First-principles data

Within LDA, a (110) slab of MgScRhZn [F4̄3m, no. 216] (4.5 Å thin film) (remark: doubtful: it includes the strain energy of another functional's geometry) is found to have a surface energy σ of 1.52 J m⁻².
Ba₄Ag₂O [P2₁/m, no. 11] was studied in BEEF-vdW, where its average DOS within approximately ±0.4 eV of the Fermi level equals 0.742 states/eV per atom.